{"compound": "H-terminated Si(110), one H per uppermost Si atom, vs. non-crystalline SiO2 with 4.1 OH per nm²", "system": "initial uptake of tricarbonyl(trimethylenemethane)ruthenium with no inhibitor, precursor partial pressure 10 Pa", "method": "transition-state theory on optB88-vdW//r2SCAN+rVV10 (no better than guessing on published processes)", "remark": "r2SCAN+rVV10 missed its lab check on sticking probabilities; first steps on ideal surfaces, not a film's selectivity; one patch of a glass that a learned potential made; the limits are for a further step that takes 1 s or no time; the reference surface relaxed to a lower form; the slab has a lower form; this approach missed its lab check on selectivity", "log10(r_H:Si(110) / r_SiO2), lower limit, at 250 °C": -11.3, "log10(r_H:Si(110) / r_SiO2), lower limit, at 350 °C": -9.1, "upper estimate of the decadic logarithm of the uptake-rate ratio of H-terminated Si(110) to SiO2 at 250 °C": -9.0, "upper estimate of the decadic logarithm of the uptake-rate ratio of H-terminated Si(110) to SiO2 at 350 °C": -5.2}